DFT results

orthorhombic ordered NaBr₀.₅I₀.₅ [No. 74] by GGA-PBEsol → lattice constant a 8.724 Å, lattice constant b 12.35 Å, lattice constant c 8.726 Å, density 3.573 g/cm³, mean distance to the nearest neighbour 3.046 Å, shortest distance from Na to another atom 3.002 Å